Sn₂Pt₂Se₅S₃, isolated sheet
functional: DFT (PBE)
remark: doubtful: it includes the strain energy of another functional's geometry
energy of mixing from SnPtS4 and SnPtSe4 as such sheets: 16.75 meV/atom